First-principles data

Compound & Symmetry & Theory & Mixing enthalpy with respect to I-43m Ca4Al6O13 and I-43m Sr4Al6O13 [meV/atom] \\
\hline
Al6Ca2Sr2O13 & No. 42 & DFT (PBEsol) & 3.656 \\